near-interfacial oxygen vacancy in the Al2O3/Ge(001) system, 2.5 Å into the amorphous Al2O3 from interface 1, the upper (001) face of Ge against Al2O3, total charge +1, reaction: H in the O vacancy → the vacancy + H on a nearby anion by HSE06 hybrid DFT (remark: one path at one site in one model; an end point may not be fully relaxed; more than one step, with one saddle converged; the path dips below its end; not checked against measurements) -> reverse activation energy 0.13 eV
fluorinated anatase TiO2(001) with 4.7 terminal F per nm², etch step *TiF + *O + HF(g) + HF(g) → *TiF-F + *O-H + HF(g) (HF splitting its H-F bond over TiF and O, with a second HF as the proton's relay), in-plane supercell area: 1.28 nm2 by r2SCAN+rVV10 (remark: not checked against measurements; a higher saddle may lie on the way; the saddle covers only a later part of the step; the saddle covers only part of the step) -> Ea,reverse relative to an intermediate 0.85 eV
H-Si(111) surface with each top Si atom singly terminated, etch step (*Si)3SiH + Br(g) → (*Si)3Si• + HBr(g) (Br• taking H), lateral cell size: 1.15 nm² by rev-vdW-DF2//r2SCAN+rVV10 (remark: r2SCAN+rVV10 missed its lab check on barriers; a barrierless path may exist; semilocal DFT tends to lower or remove radicals' barriers; the product is barely a minimum; the saddle may be that of another motion) -> reverse barrier height measured from the adsorbed product state 0.00 eV, effective barrier (largest energy rise from an earlier to a later state along the pathway, including desorption) 0.36 eV
Ge(100)-(2×1):Cl with one Cl on each dimer atom, etch step (*Ge)2(*GeCl)GeCl + F(g) → (*Ge)2GeClF + *GeCl• (F• breaking the Ge-Ge dimer bond), in-plane supercell area: 1.28 nm2 by r2SCAN+rVV10 (remark: this method missed its lab check on barriers; a barrierless path may exist; a lower path may exist; any barrier to the etchant's arrival is left out; its electronic state is in doubt; semilocal DFT tends to lower or remove radicals' barriers; the saddle covers only a later part of the step; the saddle covers only part of the step) -> reverse activation energy 0.28 eV
α-cristobalite SiO2(101) slab with 4.9 single Si–OH groups per square nanometer of surface, reaction Ga-O-H* + SiH(NMe2)3 → Ga-O-SiH(NMe2)2* + HNMe2 (next cycle's ligand exchange; following O-H* + GaMe3 → O-GaMe2* + CH4 and then O-GaMe2* + H2O → O-GaMe(OH)* + CH4 and then O-GaMe(OH)* + H2O → O-Ga(OH)2* + CH4; the grafted Ga is bonded to one O and one OH of the surface), computational cell spanning 1.63 nm^2 by HSE06-D3(BJ)//r2SCAN+rVV10 with a ωB97M-V cluster correction (remark: r2SCAN+rVV10 missed its lab check on barriers; a barrierless path may exist; a higher saddle may lie on the way; a lower path may exist; the by-product is still bonded; the starting surface has a lower form) -> Ea,rev (from adsorbed products) 0.58 eV
clean GaAs(001)-c(4×4)β, reaction SbH3(g) → SbH2* + H* (dissociative adsorption) at the two atoms of one dimer (bare As and bare As), the dimer is the middle one of its block, 1.28 nm² cell by HSE06-D3(BJ)//r2SCAN+rVV10 (remark: r2SCAN+rVV10 missed its lab check on barriers; other bonds change too) -> reverse activation energy 0.44 eV
a-HfO2 with 6.7 OH/nm², reaction O-AlMe2* + H2O → O-AlMe(OH)* + CH4 (co-reactant's ligand exchange; following O-H* + AlMe3 → O-AlMe2* + CH4; the grafted Al is bonded to one O and one OH of the surface), 1.19 nm² simulation cell by ωB97M-V//r2SCAN+rVV10 (remark: r2SCAN+rVV10 missed its lab check on barriers; a higher saddle may lie on the way; one patch of a glass that a learned potential made; other bonds change too; the barrier may be largely the molecule's release from another site) -> back-reaction barrier (largest minimum-to-saddle climb) 1.31 eV
AlN(10-10) surface with one OH on every surface Al atom and one H on every surface N atom, etch step *Al + *OH + HF(g) + NH3(g) → *Al-F + H2O(g) + NH3(g) (HF turning OH into H2O, with NH3 as the proton's relay), lateral cell size: 0.93 nm² by r2SCAN+rVV10 (remark: not checked against measurements; a higher saddle may lie on the way; the saddle covers only a later part of the step; the saddle covers only part of the step; the surface is metastable, as it has a lower form) -> reverse barrier height measured from the adsorbed product state 0.51 eV
a regular Si-N bond near the interface of Si3N4 on the polar faces of Al0.25Ga0.75N, 1.1 Å into the amorphous Si3N4 from interface 2, the N face, (000-1), of Al0.25Ga0.75N against Si3N4, total charge 0, reaction: Si-N + H2O → Si-OH + H-N by r2SCAN meta-GGA (remark: one path at one site in one model; the bonds that change differ from those named; an end point may not be fully relaxed; may include a change elsewhere in the stack; more than one step, with one saddle converged; the path dips below its end; not checked against measurements) -> reverse activation energy 2.01 eV
β-Si3N4(0001) terminated with 6.0 NH2/nm² and 6.0 NH/nm², etch step (*N)2(*NH)Si(NH2) + HF(g) → (*N)(*NH)SiF(NH2) + *NH (HF breaking the Si-N back bond (to *N), with a neighbouring group of the surface as the proton's relay), in-plane supercell area: 1.50 nm2 by rev-vdW-DF2//r2SCAN+rVV10 (remark: r2SCAN+rVV10 missed its lab check on barriers) -> reverse activation energy 1.29 eV
MoS2 (monolayer), etch step O3(g) → O (on 1 S) + O2 (near the surface, with no covalent bond to it) (O3 breaking its O-O bond), in-plane supercell area: 1.40 nm2 by r2SCAN+rVV10 (remark: not checked against measurements; a spin crossing wasn't calculated; its electronic state is in doubt) -> reverse activation energy 2.81 eV
an O vacancy near the interface of SiO2 on Ge(001), 0.5 Å into the amorphous SiO2 from interface 1, total charge 0, reaction: Si-Ge + H2 → Si-H + H-Ge by r2SCAN+rVV10 (remark: one path at one site in one model; an end point may not be fully relaxed; may include a change elsewhere in the stack; more than one step, with one saddle converged; not checked against measurements) -> reverse activation energy 1.62 eV
C DB with three Si nearest neighbours near the interface of SiO2/4H-SiC, polar faces, 0.8 Å into the 4H-SiC from interface 2, the C face, (000-1), of 4H-SiC against SiO2, total charge 0, reaction: C• + H2S → C-SH + H by HSE06 hybrid DFT (remark: one path at one site in one model; the bonds that change differ from those named; the end is hardly a minimum; not checked against measurements) -> reverse activation energy 0.02 eV, ΔE = E_final − E_initial 2.14 eV
4H-SiC(0001) with a monolayer of H (one on each outermost Si atom), etch step (*C)SiF3 + HF(g) + H2O(g) → *CH + H2O(g) + SiF4(g) (HF breaking the last Si-C back bond, with H2O as the proton's relay; once the site has reacted with 2 HF), lateral cell size: 0.98 nm² by HSE06-D3(BJ)//r2SCAN+rVV10 with a ωB97M-V cluster correction (remark: r2SCAN+rVV10 missed its lab check on barriers; a barrierless path may exist; a higher saddle may lie on the way; a lower path may exist; may include the relief of strain in an etched pit; on the hexagonally stacked one of this polytype's two terraces; the saddle covers only a later part of the step; the saddle covers only part of the step) -> reverse barrier height measured from the adsorbed product state 4.51 eV